Crystal, Space group, Case, Functional, Remark, Formation enthalpy [eV per atom]
Al4NPAs2, "I-4, No. 82", -, DFT (PBE), doubtful: it includes the strain energy of another functional's geometry, -0.62
La5Bi3, "P6_3/mcm, No. 193", -, revTPSS, doubtful: it includes the strain energy of another functional's geometry, -0.90
Ni2Ti4O9F2, "C2/m, No. 12", -, PBE+U, -, -2.94
ordered ReSe1.5S0.5, -, sheet, MACE-MPA-0 (machine-learned potential), -, -0.31
ZrFeP, "P-62m, No. 189", -, SevenNet-l3i5 (machine-learned potential), -, -1.05
SnCdO2, "P4mm, No. 99", -, PBE+D3(BJ), -, -1.01
LuInGa2O6, "Cm, No. 8", -, DFT (r2SCAN), doubtful: it includes the strain energy of another functional's geometry, -2.33
SnGe2Se3, "P-3m1, No. 164", -, DFT (PBEsol), -, -0.30
Hf3Ge3N8, Imm2, -, PET-OMat-S+D3(BJ) (machine-learned potential), -, -0.83
Ga4Al4As7Sb, "Pm, No. 6", -, PBE+D4, doubtful: it includes the strain energy of another functional's geometry, -0.33
Ga4Al3As7, "R3m, No. 160", "R3m ordering, 43% unlike pairs", DFT (PBEsol), -, -0.36
Zr2PbSi3, "C2/m, No. 12", -, DFT (PBEsol), doubtful: it includes the strain energy of another functional's geometry, -0.53
Ca2NH, "P-3m1, No. 164", -, DFT (PBEsol), -, -0.82
Bi2CoFeO6, R3, -, vdW-DF-cx, doubtful: it includes the strain energy of another functional's geometry, -1.32
A15 Ta3Sb, -, -, SevenNet-l3i5 (machine-learned potential), -, -0.11
ZrSiC2, "P4/mmm, No. 123", -, DFT (PBEsol), -, 0.20